First-principles data

[HSE06] B5N4P (Imm2): average volume per atom = 6.9 Å^3/atom
[HSE06] orthorhombic Al4GaPAs4 (Imm2): minimum optical phonon frequency ω_min at the Γ point (imaginary modes negative) = 79.98 1/cm
[PET-MAD-S 1.6+D3(BJ) (machine-learned potential)] triclinic VNIBr3 (P-1): formation energy = -0.70 eV per atom
[HSE06] tetragonal Ni2Mg2Ca (I4/mmm): formation energy = -0.07 eV per atom
[PBEsol+U] tetragonal CaNaAsO4 (I-4) (remark: doubtful): hole conductivity effective mass (directional harmonic mean) = 9.021 m₀
[PBEsol] NaBaSF (P4/nmm): calculated Eg (direct) = 3.259 eV
[LDA] rhombohedral CuGeAsTe (R3m): average volume per atom = 23.9 Å^3/atom
[r2SCAN] AgSn2 (Pnnm) (remark: without LO-TO splitting): highest-frequency Γ mode without LO–TO splitting = 168 1/cm
[r2SCAN] trigonal GaIn2P3 (P3m1): average volume per atom = 23.9 Å^3/atom
[PET-OMAD-S (machine-learned potential)] triclinic PbSnCd2PAs3 (P1): K0 = 53 GPa
[r2SCAN] tetragonal GaFeCo2 (P4/mmm), cell parameters taken from Co2FeAl: density of states N(E) averaged over approximately EF ± 0.2 eV = 0.397 states/eV per atom, average Fermi velocity = 3.958 10⁵ m/s, spin polarization P close to the Fermi level = 0.03 %, largest atomic spin magnetic moment = 2.991 μ_B
[LDA] alpha-As2Te3: minimum optical phonon frequency ω_min at the Γ point (imaginary modes negative) = 47.10 1/cm
[PBEsol] Bi3SbIn4O12 (Pm) (remark: doubtful): hole conductivity effective mass (directional harmonic mean) = 2.801 m₀
[r2SCAN] orthorhombic NaK3Rb2Cs2S4 (Fmm2): density = 2.892 g/cm^3, average nearest-neighbor distance ⟨dNN⟩ = 3.127 Å, lattice constant a = 10.06 Å, b-axis length = 10.07 Å, c-axis length = 15.98 Å, average distance from Na to its 4 nearest neighbors = 2.953 Å
[PBEsol] trigonal Ca3As2 (P-3m1): lattice constant a = 4.846 Å, c-axis length = 6.668 Å, density = 3.307 g/cm^3, average nearest-neighbor distance ⟨dNN⟩ = 2.941 Å; vs experiment: Ca3As2 (phase not stated): density 3.031 g/cm³ (298 K)
[PBEsol] triclinic Mg2AsP7 (P1): K0 = 60 GPa